DFT results

substrate-free ZrO2 film 8 cation layers thick, cut parallel to the (101) plane of the tetragonal P42/nmc crystal, (a, b, c) = (3.6, 3.6, 5.2) Å for indexing, 2:1 F-for-O exchange on both faces, 4 O replaced per face per 45 Å² cell by r2SCAN+rVV10 (remark: not checked against measurements; it may have no barrier to the lower form; only metastable) → surface stress component parallel to the 7.19 Å lattice vector (positive = tensile) -3.10 N/m, surface stress τ transverse to the 7.19 Å unit-cell edge (τ > 0 tensile) -1.29 N/m, surface shear stress magnitude along the 7.19 Å cell vector 0.05 N/m